Task: estimate the r2SCAN+rVV10 result for AmTl5S4 (space group C2/m, monoclinic).
Answer: plasma frequency 0.63 eV, rms Fermi velocity 1.44 ×10⁵ m/s, resistivity times mean free path 196 ×10⁻¹⁶ Ω m², lowest plasma frequency 0.19 eV, highest plasma frequency 0.95 eV and resistivity times mean free path along best axis 94.0 ×10⁻¹⁶ Ω m²